Computed values

formula, space group, system, method, result
triclinic Cs2HgPo2, "P-1, triclinic", -, GGA-PBEsol, lattice constant a 5.287 Å; lattice constant b 5.839 Å; lattice constant c 8.934 Å; density 5.717 g/cm³; mean distance to the nearest neighbour 3.204 Å; mean distance from Hg to its 2 nearest neighbours 2.715 Å
Ti6PdSn2, P-62m, -, HSEsol, computed band gap 0.00 eV
Cs3RbSe2, P-4m2, -, WC, computed band gap 1.75 eV
trigonal FrK2F3, "P-3m1, trigonal", +2.4% uniaxial strain parallel to [0001], r²SCAN, lattice constant a 3.940 Å; lattice constant c 9.922 Å; density 4.458 g/cm³; mean distance to the nearest neighbour 2.768 Å; shortest distance from F to its first shell of neighbours 2.717 Å; longest distance from F to its first shell of neighbours 3.020 Å